{"formula": "Gd-substituted polar orthorhombic HfO2 with Gd on 6.25% of cation sites and 1.56% of the O sites vacant to compensate it", "case": "(001) layer under equibiaxial strain of -3%, one Hf30Gd2O63 special quasi-random cell, domain-wall-free switching with interchange of spacer and polar sublayers", "xc": "LDA", "remark": "the same calculation in r2SCAN+rVV10 missed its lab check; real films switch at far lower fields", "intrinsic coercive field for forward switching, from the steepest slope of the energy path [MV/cm]": 13.6, "intrinsic Ec from the steepest slope of the path (backward) [MV/cm]": 8.9}
{"formula": "polar orthorhombic (Pca21) Hf0.5Zr0.5O2 with Y on 6.25% of the cation sites and H on 3.12% of the anion sites", "case": "stress-free, one quasi-random Hf15Zr15Y2O62H2 cell, uniform polarization reversal through the tetragonal structure", "xc": "r2SCAN+rVV10", "remark": "this method missed its lab check; real films switch at far lower fields", "intrinsic coercive field for forward switching, from the steepest slope of the energy path [MV/cm]": 11.6, "intrinsic Ec from the steepest slope of the path (backward) [MV/cm]": 10.5}
{"formula": "wurtzite-type AlN with yttrium on 8.33% of the cation sites, filling adjoining basal planes sequentially", "case": "Al44Y4N48 cell relaxed to zero stress, spatially uniform P reversal passing through the layered hexagonal configuration", "xc": "r2SCAN+rVV10", "remark": "this method missed its lab check; real films switch at far lower fields", "intrinsic coercive field for forward switching, from the steepest slope of the energy path [MV/cm]": 29.4, "intrinsic Ec from the steepest slope of the path (backward) [MV/cm]": 29.5}
{"formula": "polar orthorhombic (Pca21) ZrO2 with Sn on 6.25% of the cation sites", "case": "(111) film at +2% biaxial strain, one quasi-random Zr30Sn2O64 cell, uniform polarization reversal with the polar and spacer layers swapping roles", "xc": "r2SCAN+rVV10", "remark": "this method missed its lab check; another path to the same state is lower; real films switch at far lower fields", "intrinsic coercive field for forward switching, from the steepest slope of the energy path [MV/cm]": 11.1, "intrinsic Ec from the steepest slope of the path (backward) [MV/cm]": 11.0}
{"formula": "polar o-HfO2 with 6.25% of the cations replaced by Sn", "case": "ε = 0% (biaxial), (111) film, Hf30Sn2O64 SQS supercell, uniform P reversal along the tetragonal-mediated path", "xc": "PBEsol", "remark": "the same calculation in r2SCAN+rVV10 missed its lab check; real films switch at far lower fields", "intrinsic coercive field for forward switching, from the steepest slope of the energy path [MV/cm]": 20.8, "intrinsic Ec from the steepest slope of the path (backward) [MV/cm]": 19.6}
{"formula": "polar orthorhombic (Pca21) ZrO2 with Ti on 12.5% of the cation sites", "case": "(001) film at +2% biaxial strain, one quasi-random Zr28Ti4O64 cell, uniform polarization reversal with oxygen crossing the cation planes, through Pbcm", "xc": "LDA", "remark": "the same calculation in r2SCAN+rVV10 missed its lab check; real films switch at far lower fields", "intrinsic coercive field for forward switching, from the steepest slope of the energy path [MV/cm]": 12.5, "intrinsic Ec from the steepest slope of the path (backward) [MV/cm]": 12.3}
{"formula": "wurtzite Al0.67Sc0.33N with Ca on 4.17% of the cation sites and Hf on 4.17% of the cation sites", "case": "stress-free, one quasi-random Al28Sc16Hf2Ca2N48 cell, uniform polarization reversal through the layered hexagonal structure", "xc": "r2SCAN+rVV10", "remark": "this method missed its lab check; real films switch at far lower fields", "intrinsic coercive field for forward switching, from the steepest slope of the energy path [MV/cm]": 10.2, "intrinsic Ec from the steepest slope of the path (backward) [MV/cm]": 8.9}
{"formula": "wurtzite Al0.75Sc0.25N with Mg on 4.17% of the cation sites and Hf on 4.17% of the cation sites", "case": "stress-free, one quasi-random Al32Sc12Hf2Mg2N48 cell, uniform polarization reversal through the layered hexagonal structure", "xc": "LDA", "remark": "the same calculation in r2SCAN+rVV10 missed its lab check; real films switch at far lower fields", "intrinsic coercive field for forward switching, from the steepest slope of the energy path [MV/cm]": 9.0, "intrinsic Ec from the steepest slope of the path (backward) [MV/cm]": 8.0}